Computed values

Calculations on Hf$_{2}$ZrGa$_{3}$Al$_{6}$ (Fmmm) (+1.6% biaxial strain in the (001) plane, other dimensions held) with DFT (PBEsol) yield a density of states N(E) averaged over approximately E$_{F}$ ± 0.4 eV of 0.315 states/eV per atom, an E$_{strained}$ − E$_{unstrained}$ of 7.899 meV per atom and a mean in-plane normal stress in the tension-positive convention of 4.442 GPa.
With HISS, we obtain for CaFeRuGe$_{2}$ (I$\bar{4}$m2) a calculated bandgap of 0.00 eV.